compound, system, theory, remark, energy of the transition state with respect to the separated reactants [eV], barrier height measured from the adsorbed state [eV], "shift of the transition-state energy by the inhibitor, inhibited less uninhibited surface, each at its best site [eV]"
amorphous SiO2 with 4.1 OH per nm², "reaction Mo(CO)6 → Mo(CO)5* + CO at a full inhibitor layer of trimethoxy(propyl)silane (bound by Si(nPr)(OMe)3 + H* → SiC5H13O2* + CH4O; 2.8 per nm²), 1.45 nm² cell", ωB97M-V//r2SCAN+rVV10, "not checked against measurements; from a constrained structure, not a true saddle; one patch of a glass that a learned potential made; the slab has a lower form", 3.13, 3.61, 2.92